Within r²SCAN, SrLa2ZrO6 in R3 (at 600 K) is found to have a phonon frequency below which 50% of the heat is carried for a grain size of 100 nm of 55 1/cm and a phonon frequency below which 90% of the heat is carried for a grain size of 100 nm of 153 1/cm.
Free holes in O6 Sb1 Sc1 Zn2 in No. 146 was studied in HSE06 with spin–orbit coupling, where its Seebeck coefficient S at T = 600 K and doping concentration 1e+18 cm⁻³ equals 825 μV K⁻¹, its Seebeck coefficient S at T = 600 K and doping concentration 1e+19 cm⁻³ equals 627 μV K⁻¹, its Seebeck coefficient S at T = 600 K and doping concentration 1e+20 cm⁻³ equals 429 μV K⁻¹ and its Seebeck coefficient S at T = 600 K and doping concentration 1e+21 cm⁻³ equals 232 μV K⁻¹.
Within r²SCAN with spin–orbit coupling, electron transport in Ca1 N1 P1 Sr2 in No. 123 (remark: The undoped crystal's own electrons and holes change the coefficient by 10 μV/K or more up to 10¹⁸ per cm³ at 900 K, and the second set's often at heavier doping and lower temperature too. Those values hang on the gap, and on giving electrons and holes the same relaxation time. r2SCAN usually makes a gap too narrow. HSE06 gives these bands a gap of 1.06 eV) is found to have a max. power factor/τ (Seebeck magnitude ≥ 100 μV/K, T = 300 K) of 1.9 ×10¹⁰ W/(m K² s), a max. power factor/τ (Seebeck magnitude ≥ 100 μV/K, T = 600 K) of 8.7 ×10¹⁰ W/(m K² s) and a max. power factor/τ (Seebeck magnitude ≥ 100 μV/K, T = 900 K) of 24 ×10¹⁰ W/(m K² s).
Within r²SCAN, Ba3ZnO4 in R-3c is found to have a largest phonon frequency in the Brillouin zone of 590 1/cm, a maximum longitudinal phonon frequency at the Gamma point of 590 1/cm, a first moment of the normalized phonon density of states of 210 1/cm, a Debye characteristic temperature from the first moment of the phonon spectrum of 402 K, a width of the largest phonon bandgap of 138 1/cm and a ZPE of 39.0 meV/atom.